G₀W₀@r²SCAN gives CsTaB2O6 (space group No. 8) (start: r²SCAN) a lowest direct QP gap from one-shot GW starting from r2SCAN of 6.10 eV and an energy difference between the lowest direct and fundamental quasiparticle gaps (G₀W₀, r²SCAN starting point) of 0.41 eV.